According to RPBE on r²SCAN geometries, solute Fe atoms in TaN (#187) (rich limits set by the pure elements or spontaneous vacancies, ignoring other compounds) (remark: the same calculation in r2SCAN missed its lab check) has an activation energy for Ta-vacancy-mediated diffusion at equilibrium under Ta-rich conditions, referenced to the most stable site of 5.60 eV and an equilibrium activation energy for diffusion by the Ta vacancy mechanism, relative to its most stable site (N-rich limit) of 3.71 eV.

At the optB86b-vdW on r²SCAN geometries level, dissolved Cr in Ta2N (P-31m) (rich limits set by the pure elements or spontaneous vacancies, ignoring other compounds) (remark: the same calculation in r2SCAN missed its lab check) shows an activation energy for Ta-vacancy-mediated diffusion at equilibrium under Ta-rich conditions, referenced to the most stable site of 5.28 eV and an equilibrium activation energy for diffusion by the Ta vacancy mechanism, relative to its most stable site (N-rich limit) of 3.74 eV.